DFT results

Crystal	System	Theory	Remark	Result
gaseous Mo(OH)Cl4	-	ωB97M-V//ωB97X-D3(BJ)	-	ground-state spin multiplicity 2
polar orthorhombic (Pca21) ZrO2 with Se on 1.56% of the anion sites	stress-free, Zr32O63Se cell	DFT (PBEsol)	-	mean static permittivity (at fixed strain) 27.1; static permittivity along the long axis a (at fixed strain) 23.5; static permittivity along b (at fixed strain) 29.9; static permittivity along the polar axis c (at fixed strain) 28.0
AlMe3 adsorbed on hydroxylated β-Ga2O3(010), with 5.8 terminal OH and 5.8 bridging OH per nm²	coverage 0.73 per nm², intact	rev-vdW-DF2//r²SCAN+rVV10	not checked against measurements; counts from the monomer, though the vapour can be largely dimers; at best metastable, as a reacted form is lower in r2SCAN+rVV10	adsorption energy (negative if bound) -1.31 eV
amorphous SiO₂ with a surface OH concentration of 4.1 per nm²	reaction O-H* + AlCl3 → O-AlCl2* + HCl (first ligand exchange), 1.45 nm² cell	r²SCAN+rVV10	this method missed its lab check on barriers; a lower path may exist; one patch of a glass that a learned potential made	activation barrier (from the adsorbed state) 0.70 eV; transition-state energy (relative to the separated reactants) -1.21 eV; reverse barrier (from the adsorbed products) 0.06 eV; overall barrier (largest rise from any state to a later one, desorption included) 0.96 eV
amorphous InGaZnO₄ generated with a cooling rate of 270 K/ps	O atom (bonded to 2 In and 1 Ga at 1.83 to 2.30 Å), defect-free, quenched sample 4	HSE06 on r²SCAN geometries	such values missed their lab check; a learned potential made the glass	quadrupole coupling C_Q of ¹⁷O 5.62 MHz
OH-terminated amorphous TiO₂ (4.1 OH nm⁻²)	reaction O-H* + Mo(PhEt)2 → O-Mo(PhEt)(PhEt·H)* (Mo(PhEt)2 = bis(ethylbenzene)molybdenum), 1.46 nm² cell	rev-vdW-DF2//r²SCAN+rVV10	r2SCAN+rVV10 missed its lab check on barriers; a lower path may exist; a spin crossing wasn't calculated; a structure isn't fully relaxed; its electronic state is in doubt; one patch of a glass that a learned potential made; the path was followed in a higher electronic state	transition-state energy (relative to the separated reactants) -0.05 eV
bond scission of adsorbed AlH₂Cl that gives AlH₂* and Cl* on iridium (111)	-	harmonic transition-state theory on r²SCAN+rVV10//rev-vdW-DF2	the same calculation in rev-vdW-DF2 missed its lab check on barriers; the barrier may be far too high, as the path may not begin at the reactant's lowest pose	log10 of the reaction probability per collision from the gas (300 °C) 0.0
reactant complex of the gas-phase ligand exchange CoCp2 + AlCl3 → CoCpCl + AlCpCl2	doublet	r²SCAN-D4//ωB97X-D3(BJ)	not checked against measurements	enthalpy at 298 K relative to the separated reactants -92.9 kJ/mol